{"formula": "AlBa3P3", "sg": "No. 62", "xc": "r2SCAN+rVV10", "enthalpy of formation [eV atom⁻¹]": -1.21}
{"formula": "C12H10Mn2N4O10", "sg": "No. 14", "xc": "HSE06 hybrid DFT", "calculated band gap [eV]": 3.16}
{"formula": "KHoIn2I6", "sg": "R3", "xc": "r2SCAN+rVV10", "average QTAIM atomic volume of K [Å^3]": 22.2, "average QTAIM atomic volume of Ho [Å^3]": 16.9, "average QTAIM atomic volume of In [Å^3]": 34.1, "average QTAIM atomic volume of I [Å^3]": 53.4}
{"formula": "V2GaN", "sg": "R-3m", "xc": "r2SCAN meta-GGA", "product of resistivity and electron mean free path along the least favourable axis [×10⁻¹⁶ Ω m²]": 51.8}